At the DFT-r2SCAN level, the Ti_Ru + B_i defect complex in Ru (P63/mmc, No. 194) (96-site supercell, 2.12 Å apart, sharing 2 host neighbours, B beside 5 Ru) (remark: not checked against measurements) shows a binding energy (positive if they attract) of 0.162 eV. At the RPBE on rescaled r2SCAN geometries level, the Ru_Al + N_i defect complex in Al (Fm-3m, No. 225) (108-site supercell) (remark: not checked against measurements; may not be converged with the k-mesh) shows a binding energy (of the most stable configuration found, positive if they attract) of 0.022 eV. At the RPBE-D3(0) on r2SCAN+rVV10 geometries level, one F atom on suspended monolayer hexagonal BN with a 21.8° tilt boundary composed of pentagon and heptagon rings that has N–N bonds (the relaxed defect's two sides differ, and one is called the upper) (remark: barely checked against measurements) shows a binding energy (at its deepest site, against the free atom, positive if bound) of 3.17 eV, an energy relative to ½ F2 (at its deepest site) of -2.19 eV and an energy relative to an adatom on the pristine sheet (at its deepest site) of -1.37 eV. According to RPBE on rescaled r2SCAN geometries, the substitutional Zn-Cl pair (both on Cu sites) in Cu (Fm-3m, No. 225) (108-site supercell) (remark: the same calculation in r2SCAN missed its lab check on indium's pairs in Cu and Ag) has a binding energy (of the most stable configuration found, positive if they attract) of 0.021 eV. According to HSE06-D3(BJ) on r2SCAN+rVV10 geometries, an isolated Br atom on free-standing pristine single-layer 1H-WSe2 (remark: barely checked against measurements) has a binding energy (at its deepest site, against the free atom, positive if bound) of 0.85 eV and an energy relative to ½ Br2 (at its deepest site) of 0.30 eV. According to rev-vdW-DF2 on r2SCAN+rVV10 geometries, one Sc atom on free-standing monolayer 1H-WSe2 with a vacancy of one W and all its six Se neighbours (remark: the same calculation in r2SCAN+rVV10 missed its lab check; the empty opening is metastable) has a binding energy (at its deepest site, against the free atom, positive if bound) of 6.96 eV, an energy relative to the free atom (at the transition state for passing through) of -6.53 eV, an energy relative to an adatom on the pristine sheet (at its deepest site) of -5.47 eV and an energy relative to an adatom on the pristine sheet (at the transition state for passing through) of -5.04 eV. According to RPBE-D3(0) on r2SCAN+rVV10 geometries, one Si atom on suspended monolayer hexagonal BN with a 21.8° tilt boundary composed of pentagon and heptagon rings that has B–B bonds (the relaxed defect's two sides differ, and one is called the upper) (remark: barely checked against measurements) has a binding energy (at its deepest site, against the free atom, positive if bound) of 1.58 eV and an energy relative to an adatom on the pristine sheet (at its deepest site) of -0.92 eV. According to HSE06+rVV10 on r2SCAN+rVV10 geometries, one Pb atom on free-standing pristine monolayer 1H-MoSe2 (remark: the same calculation in r2SCAN+rVV10 missed its lab check) has a binding energy (at its deepest site, against the free atom, positive if bound) of 1.07 eV and an energy relative to the free atom (at the transition state for passing through) of 3.80 eV.